Computed values

DFT-PBE run on Ti3Pt3Ge2Si in I-4m2, #119, (001)-plane biaxial strain: +3% finished: electron effective mass m* = 0.50 m0
DFT-PBEsol run on ordered Ge0.7Si0.3 in R3m, #160 finished: electron effective mass m* = 0.21 m0
DFT-r2SCAN run on ordered Ga0.6Al0.4N in R3m, #160, (0001)-plane biaxial strain: -0.75% finished: electron effective mass m* = 0.24 m0
DFT-PBEsol run on LiLaTi2O6 in I-42m, #121, pressure: 9 GPa (remark: doubtful) finished: electron effective mass m* = 0.74 m0
vdW-DF-cx run on SnPt2S2Te3Se, 2D slab finished: electron effective mass m* = 0.93 m0
DFT-r2SCAN run on Sc3In3AlN7 in Cm, +3% biaxial strain in the (001) plane finished: electron effective mass m* = 0.21 m0
DFT-r2SCAN run on PbB2SnO6 in R-3, #148 finished: electron effective mass m* = 0.52 m0
DFT-PBEsol run on MgGeZn2O4 in Cm, #8 finished: electron effective mass m* = 0.81 m0
DFT-PBEsol run on LuScTa2O8 in P2, -2.25% biaxial strain in the (001) plane finished: electron effective mass m* = 1.39 m0
SCAN run on Y2SSe2 in P-6m2 finished: electron effective mass m* = 0.81 m0
TPSS run on Mg2H2SiO5 in Imm2, #44 finished: electron effective mass m* = 0.47 m0
DFT (LDA) run on InB7N8 in Cmm2, at 4 GPa (remark: doubtful: the k-points may have missed a band edge, or a crossing of bands) finished: electron effective mass m* = 0.85 m0
PBE+D3(BJ) run on Hf3Zr2S10 in C2/m, +1% uniaxial strain along [010] (remark: doubtful) finished: electron effective mass m* = 0.58 m0
DFT-PBE run on Zr2RhAuSn2 in R3m, #160 finished: electron effective mass m* = 1.00 m0
DFT-PBEsol run on W3MoSe12 in P4 finished: electron effective mass m* = 0.32 m0
PBE+D4 run on Bi2Sb2Se3Te3 in R3m, #160, (0001)-plane biaxial strain: -3% (remark: doubtful: the gap is so narrow that the bands may be inverted) finished: electron effective mass m* = 0.13 m0
DFT-PBE run on Ge2N2O in Cmc2_1, #36, +3% biaxial strain in (001), no Poisson relaxation finished: electron effective mass m* = 0.28 m0
DFT-PBE run on Cu2AlGaO4 in P-3m1 finished: electron effective mass m* = 0.53 m0
DFT-PBEsol run on Zn2InAl3O8 in R-3m, #166 finished: electron effective mass m* = 0.30 m0
DFT-PBE run on BaLi2Se2 in I4/mmm, #139 (remark: doubtful) finished: electron effective mass m* = 0.48 m0
rSCAN run on wurtzite-derived zinc silicon nitride finished: electron effective mass m* = 0.32 m0
DFT-PBE run on CuAu-ordered Al0.5Ga0.5As finished: electron effective mass m* = 0.06 m0
AM05 run on lithium cesium chromate in F-43m, #216 finished: electron effective mass m* = 3.61 m0
DFT-PBE run on Ta2SbVO10 in Pm finished: electron effective mass m* = 0.83 m0